First-principles data

| Crystal | Symmetry | System | Method | Remark | Result |
|---|---|---|---|---|---|
| potassium fluorozirconate | #15 | point defect O$_\text{F}$ (5-fold site), 1-in-24 replacement | HSE06 | - | lattice parameter a 6.614 Å; b-axis lattice constant 11.57 Å; c-axis length 7.003 Å; mean shortest interatomic distance from the doping site 2.088 Å; ΔV$_{atom}$/V$_{atom}$ 0.554 % |
| NpCo$_{2}$ | #227 | point defect Ni$_\text{Co}$, 1-in-16 replacement | BEEF-vdW | doubtful | mean density of states in a window of roughly ±0.4 eV centred on E$_{F}$ 2.035 states/eV per atom; spin polarization near E$_{F}$ 60.11 %; total magnetization of the cell 19.08 μ_B; maximum atom-resolved spin moment 3.272 μ_B |